Computed values

* IrNaRb₂Br₆(10-10) (P-3m1, No. 164), 12.7 Å thick film: HSE06 hybrid DFT calculated smallest direct gap 3.349 eV
* molybdenum mononitride (P3m1, No. 156), substitutional Sc on the Mo site, 1 out of 18: r2SCAN+SOC substitution energy -3.80 eV
* Ga₄CoSc₅ (P4/mmm, No. 123): r2SCAN meta-GGA lattice constant a 3.256 Å, lattice constant c 17.06 Å, density 5.167 g/cm³, mean distance to the nearest neighbour 2.851 Å, shortest distance between two atoms 2.751 Å
* In₂Cu₃Pd₄(010) (C2/m, No. 12), 4.0 Å thick film: HSE06 hybrid DFT density of states within about 0.2 eV of the Fermi level 0.392 states/eV per atom
* Sc3Pt2Ga3 (P-62m), (10-10) surface, 6.1 Å film: r2SCAN meta-GGA (remark: doubtful) density of states within about 0.2 eV of the Fermi level 0.684 states/eV per atom
* ZrNi2Si2 (I4/mmm): MN12-SX density of states within about 0.4 eV of the Fermi level 0.391 states/eV per atom
* Rh₅V₃ (Amm2, No. 38): BEEF-vdW (remark: doubtful: it includes the strain energy of another functional's geometry) formation energy -0.34 eV per atom
* Cu₄Ag₃LiBa₄As₈ (I-42m, No. 121): r2SCAN+SOC (remark: doubtful: it includes the strain energy of another functional's geometry) energy of mixing from BaAgCuAs2 and BaLiCuAs2 in the P4/nmm structure -6.186 meV/atom
* BaIrIn2 (R3m), (11-20) surface, 4.7 Å film: DFT-LDA work function 2.62 eV
* VTi₂WO₈ (Cmmm, No. 65), substitutional N on the O site (next to 2 Ti and 1 V), 1 out of 16: HSE06 hybrid DFT (remark: not the ground state; doubtful: it includes the strain energy of another functional's geometry) substitution energy 3.10 eV
* Al₇Rh₂Ru₅ (P2/m, No. 10), substitutional Sn on the Al site (site 3 of 4), 1 out of 14: r2SCAN meta-GGA density of states within about 0.4 eV of the Fermi level 0.530 states/eV per atom
* TaZr₂HfSe₈ (C2/m, No. 12), substitutional Cl on the Se site (site 4 of 4), 1 out of 16: rev-vdW-DF2 (remark: doubtful: it includes the strain energy of another functional's geometry) substitution energy -0.82 eV
* In₇Pd₃ (Im-3m, No. 229), substitutional Bi on the Pd site, 1 out of 12: GGA-PBEsol density of states within about 0.4 eV of the Fermi level 0.290 states/eV per atom
* Ta₂CSeS (P2/m, No. 10): r2SCAN meta-GGA (remark: doubtful: it includes the strain energy of another functional's geometry) formation energy -1.00 eV per atom
* GeSi₅ (C2, No. 5), neutral antisite Si on the Ge sublattice, cell size N_atoms = 48: vdW-DF-cx calculated widest gap near the Fermi level 0.445 eV, calculated gap between filled and empty levels 0.445 eV
* VTi₂Si₂Ge(100) (Cmmm, No. 65), 10.6 Å thick film: HSE06 hybrid DFT density of states within about 0.2 eV of the Fermi level 0.423 states/eV per atom
* Au₂Nb (P6/mmm, No. 191), substitutional Co on the Nb site, 1 out of 9: HSE06 hybrid DFT (remark: doubtful) net spin moment of the cell 1.899 μB
* Pd5Ni (P4/mmm), (101) surface, 10.6 Å film: GGA-PBEsol density of states within about 0.2 eV of the Fermi level 1.796 states/eV per atom, spin polarisation near the Fermi level -40.66 %, largest spin moment on one atom 0.981 μB
* In₄ScN₅ (I4/m, No. 87): MACE-MPA-0 (machine-learned potential) shear modulus (Hill average) 92.49 GPa, Young's modulus (Hill average) 235.5 GPa, elastic constant C11 280.8 GPa, elastic constant C12 113.7 GPa, elastic constant C13 124.6 GPa, elastic constant C33 269.3 GPa
* GaInBAs₃ (P1, No. 1), neutral vacancy on the In sublattice (site 2 of 2), cell size N_atoms = 24: SCAN+rVV10 calculated gap between filled and empty levels 0.000 eV
* LuNaSe₂(11-20) (R-3m, No. 166), 8.0 Å thick film: r2SCAN+SOC electron affinity 2.59 eV
* RbBr₂Cl (P-1, No. 2), substitutional F on the Cl site, 1 out of 6: HISS calculated widest gap near the Fermi level 4.124 eV, calculated gap between filled and empty levels 4.124 eV
* SnPb₂SSe₂(11-20) (P-3m1, No. 164), 4.2 Å thick film: DFT-LDA electron affinity 3.60 eV
* InSb₃STe₅ (Cm, No. 8), 2D form, 3L: r2SCAN+D3(BJ) cleavage energy 0.32 J/m²